DFT results

compound  symmetry  case  theory  remark  result
dissociation of adsorbed HCOO into adsorbed CO$_{2}$ and H on Mo(111)  -  -  harmonic transition-state theory on rev-vdW-DF2  this method missed its lab check on barriers; the path may rise further; only an estimate, as no saddle converged  log10 of the forward rate constant in s⁻¹ (200 °C) 8.9; log10 of the forward rate constant in s⁻¹ (300 °C) 9.5; log10 of the forward rate constant in s⁻¹ (400 °C) 9.9; log10 of the backward rate constant in s⁻¹ (300 °C, per site at unit coverages) 5.4
amorphous SiO$_{2}$ with 4.1 OH groups/nm²  -  surface O atom (bonded to Si, and to Hf of the adsorbate; accepting an H bond from O; 0.6 Å below the adsorbate-free surface's top heavy atom) beside the adsorbed product of the step O-H* + O-Hf(NEtMe)3* → (O)2Hf(NEtMe)2* + HNEtMe (earlier: Hf(NEtMe)4 binds at O-H and loses NEtMe as HNEtMe), adsorbate coverage of 0.69 per nm²  PBEsol ΔSCF on r2SCAN+rVV10 geometries  its lab check passed, but had no case like this; one small patch, and a learned potential made the glass; the surface is metastable, as it has a lower form; the product may have lower forms  core-level O 1s binding energy (from the vacuum level of the adsorbate-free surface, calibrated to one measured line) 537.16 eV; core-level O 1s binding-energy shift (relative to the substrate's own line) -1.00 eV
wurtzite GaN with 8.33% Gd on the cation sublattice  -  (0001) film, +3% biaxial strain, one Ga$_{44}$Gd$_{4}$N$_{48}$ SQS, lowest-barrier unconstrained switching path found, 48 f.u.  DFT (LDA)  not checked against measurements  switching barrier 86.4 meV per formula unit
Au_5/θ-TaN(0001):NH (1 ML, on the next N sites)  -  minimum-energy piled-up or vertical arrangement  DFT-PBEsol  an idealized termination  shortest Au-Au distance within the cluster 2.60 Å; shortest distance to a surface N atom 2.16 Å; net Bader charge on the cluster -0.40 e; net Hirshfeld spin moment on the cluster 0.0 μB; adhesion energy against the free cluster frozen in this shape (positive if bound) 1.43 eV
amorphous In-Zn oxide (In:Zn = 1:3)  -  O atom (bonded to 1 In and 3 Zn; 3.47 Å from the defect) at an O vacancy (charge 0; the missing O was bonded to 1 In and 3 Zn; nearest metals Zn at 1.7 Å, In at 1.9 Å, Zn at 2.1 Å, Zn at 2.4 Å and Zn at 3.2 Å)  DFT (r2SCAN)  not checked against measurements; a learned potential made the glass; it may ionize in a larger cell; with the core hole its sign may differ  initial-state O 1s binding-energy shift (relative to its element's mean in the defect-free film) -0.41 eV; initial-state O 1s binding-energy shift (relative to the same atom without the defect) 0.02 eV
a-MoO$_{3}$ with 4.1 OH/nm² (Mo native oxide model)  -  reaction OH* + Hacac → acac* + H2O (Hacac = acetylacetone (enol)), surface cell area 1.46 nm²  r2SCAN+rVV10  one patch of a glass that a learned potential made  H-O distance at the transition state (a bond that the reaction forms) 1.21 Å; Mo-O distance at the transition state (a bond that the reaction forms) 1.93 Å; O-H distance at the transition state (a bond that the reaction breaks) 1.19 Å; Mo-O distance at the transition state (a bond that the reaction breaks) 2.07 Å; lower bound on the transition state's imaginary frequency 433 cm-1; zero-point correction to the transition-state energy (relative to the separated reactants) -0.04 eV
amorphous In-Ga-Zn-O (In:Ga:Zn = 1:3:6)  -  Zn atom (bonded to 4 O; 3.92 Å from the defect) at an O vacancy holding one H (charge -1; as H on metal; the missing O was bonded to 1 Ga and 3 Zn; nearest metals Zn at 1.4 Å, Zn at 1.4 Å, Zn at 1.6 Å, Zn at 3.4 Å and Zn at 3.4 Å)  DFT (r2SCAN)  such values missed their lab check; a learned potential made the glass; metals trap two of the electrons, and in HSE06 such forms are almost never as stable as charge +1  quadrupole coupling C_Q of ⁶⁷Zn -18.9 MHz; field-gradient asymmetry η 0.54
Na adatom on porous free-standing graphene lacking one six-atom ring, with 6 in-plane O atoms taking the place of the rim atoms  -  -  r2SCAN+rVV10  this method missed its lab check  binding energy (at its deepest site, against the free atom, positive if bound) 1.88 eV; energy relative to bulk Na (at its deepest site) -0.75 eV; energy relative to an adatom on the pristine sheet (at its deepest site) -0.96 eV
Co(acac)2 adsorbed on Co/Si-terminated CoSi(100) precovered with 15.4 Si per nm²  -  1.56 nm² cell, acac: acetylacetonate  rev-vdW-DF2  this method missed its lab check on clean surfaces; the surface itself rearranges; the layer is metastable  adsorption energy (negative if bound) -2.18 eV; change in adsorption energy from the clean surface (positive if weaker) 0.72 eV
In(CH$_{2}$N$_{5}$)(CH$_{3}$N$_{5}$)(OH)(H$_{2}$O)$_{3}$⁺ (aq)  -  octahedral, singlet, ligand bound by 2 ring N, protonated at ring N; ligand, in any protonation state: 5-aminotetrazolate  B3LYP-D4/C-PCM with 12 explicit outer waters  -  mean bond length from In to the ligand's ring N 2.260 Å; mean bond length from In to hydroxide 2.112 Å; mean bond length from In to water 2.227 Å; number of hydrogen bonds donated to the outer waters 6; number of hydrogen bonds accepted from the outer waters 4
gas-phase dissociative electron attachment e⁻ + GaCl3(NHMe2) → GaCl2(NHMe2)⁻ + Cl  -  -  ωB97M-V//ωB97X-D3(BJ)  not checked against measurements  thermochemical threshold energy at 0 K 2.20 eV
pair of neutral Ni and Rh atoms in vacuum  -  minimum-energy electronic state among those found  scalar-relativistic r2SCAN  -  energy of the next electron configuration found above the lowest (0.3 Å apart) 0.47 eV; energy of the next electron configuration found above the lowest (0.5 Å apart) 0.99 eV; energy of the next electron configuration found above the lowest (0.6 Å apart) 0.19 eV; energy of the next electron configuration found above the lowest (0.7 Å apart) 0.21 eV; energy of the next electron configuration found above the lowest (0.8 Å apart) 0.25 eV; energy of the next electron configuration found above the lowest (0.9 Å apart) 0.28 eV
reaction cyclo[CH(SiCl$_{2}$)CHCHCHCH]* → cyclo[CH(SiCl)CHCHCHCH]* + Cl* on Si-terminated NiSi$_{2}$(111)  -  -  harmonic transition-state theory on r2SCAN+rVV10//rev-vdW-DF2  the same calculation in rev-vdW-DF2 missed its lab check on barriers  log10 of the forward rate constant in s⁻¹ (200 °C) 2.4; log10 of the forward rate constant in s⁻¹ (300 °C) 4.2; log10 of the forward rate constant in s⁻¹ (400 °C) 5.5; log10 of the backward rate constant in s⁻¹ (300 °C, per site at unit coverages) 5.2
Ru(0001) (clean surface)  -  tricarbonyl(trimethylenemethane)ruthenium adsorbed on a full inhibitor layer of (dimethylamino)trimethylsilane (bound by SiMe3(NMe2) → SiC5H14N* + ½ H2; 1.9 per nm²), 1.57 nm² periodic slab, gas held at 10 Pa  transition-state theory on rev-vdW-DF2//r2SCAN+rVV10  not checked against measurements; it binds more strongly between the inhibitors; with estimated vibrations  log10 of the equilibrium fractional coverage by the intact molecule, ignoring reactions (250 °C) -14.9
orthorhombic HfSi$_{2}$ (hafnium disilicide)  Cmcm  single Si self-diffusion hop by the vacancy mechanism, 3.41 Å hop, Δr = (-0.5, 0.2, 0) in fractional coordinates, Si 4c site (NN Si, 2.58 Å) → Si 4c site (NN Si, 2.39 Å)  PBEsol + a wind-force scattering model  the same calculation in r2SCAN missed its lab check; its sign is often wrong in transition metals  electron-wind coefficient K, the wind's effective charge times the resistivity (negative if pushed along the electron flow) (current along the jump) -52 μΩ cm
bare amorphous InGaZnO$_{4}$ substrate  -  C atom (in C4H10Al; bonded to 3 H and C; C-C 1.53 Å) of reacted AlEt3 (split into C4H10Al (on O) and C2H5 (on Ga)), adsorbate coverage of 0.86 per nm²  r2SCAN+rVV10  one small patch, and a learned potential made the glass; other products may be lower  shortest bond length C-H 1.09 Å; longest bond length C-H 1.10 Å; height above the adsorbate-free surface's top heavy atom 0.3 Å